Simulation summary

- polar orthorhombic (Pca21) ZrO2 with Si on 3.12% of the cation sites and Sn on 3.12% of the cation sites, stress-free, one quasi-random Zr30SiSnO64 cell: r2SCAN+rVV10 Si effective coordination number 4.9, mean bond distance of Si to its bonded neighbours 1.783 Å, Zr effective coordination number 6.5, mean bond distance of Zr to its bonded neighbours 2.137 Å, Sn effective coordination number 6.1, mean bond distance of Sn to its bonded neighbours 2.084 Å
- rs-Al₀.₆₇Sc₀.₃₃N with 8.33 cation% Ca and 8.33 cation% Si, fully relaxed, single Al₂₄Sc₁₆Si₄Ca₄N₄₈ SQS: r2SCAN+rVV10 Si effective coordination number 5.1, mean bond distance of Si to its bonded neighbours 1.942 Å, N effective coordination number 5.2, mean bond distance of N to its bonded neighbours 2.088 Å